Simulation summary

Compound  Space group  System  Theory  Remark  Calculated energy band gap [eV]  measured
BaSrNi2S6  P-6m2  1 + 1 superlattice  v2-sregTM  -  0.00  -
Yb2PdPtSb2  P-4m2  1 + 1 superlattice  HISS  -  0.00  -
zinc tin trioxide (ZnSnO₃)  -  sheet  DFT (LDA)  -  0.00  -
AgAuCu2Co2Sn2  Pmmm  2 + 2 superlattice  DFT-HSE06  doubtful: the cell isn't fully relaxed  0.00  -
CoOs₃Sc₂  R3̄m  -  DFT-HSE06  -  0.00  -
TlCuO2  P63/mmc  -  DFT-PBEsol  -  0.00  -
aluminium (Al)  Cmcm  -  SOGGA  -  0.00  Al (Fm-3m): band gap 0 eV (a metal, no gap)
InTi₂Hf₂  Pmmn  SL with (m, n) = (2, 2)  v2-sregTM  -  0.00  -
GaPdNiSrSi  P4/nmm  SL with (m, n) = (1, 1)  optB88-vdW  -  0.00  -
LaCoSiP  P4/nmm  -  HISS  -  0.00  -
Hf₂C  Fd3̄m  -  DFT-PBEsol  -  0.00  -
Ga₂AlIr₂La₂  Cm  -  HSE12s  -  0.00  -
AsPTe₂S₄  P1  SL with (m, n) = (2, 2)  DFT-PBEsol  -  0.83  -
SnAg₂Cu₂Sc  P4̄m2  SL with (m, n) = (2, 2)  DFT-r2SCAN  -  0.00  -
InGa3N2As2  P-4m2  -  DFT-HSE06  -  0.00  -
FeCu₃Se₂S₂  Cmm2  SL with (m, n) = (1, 1)  HISS  -  0.00  -
InAu₃Cu₃Ag  P6̄m2  SL with (m, n) = (1, 1)  DFT-HSE06  -  0.00  -
AuLa₂LiO₂S₂  P4̄m2  -  DD-RSH-CAM  -  2.93  -
ordered Ta₀.₂₅Nb₀.₇₅Ni  I4mm  -  HISS  -  0.00  -
rock-salt CdTe  Fm-3m  -  AM05  -  0.00  CdTe (cubic, F-43m): band gap 1.45 eV
GaNiAu₂  I4/mmm  -  PBEsol+SOC  -  0.00  -
In₄P₂AsSb  I4̄  -  N12-SX  -  0.84  -
Ni₂Pd₂Fe₆CoMn  Pm  SL with (m, n) = (1, 1)  AM05  doubtful  0.00  -
Zn₂YLaAs₂O₂  P4mm  SL with (m, n) = (1, 1)  TASK  -  1.67  -